Simulation summary

HSE06 hybrid DFT run on Sn2Hf5Te3Se9 [Pm] finished: calculated least direct gap = 0.98 eV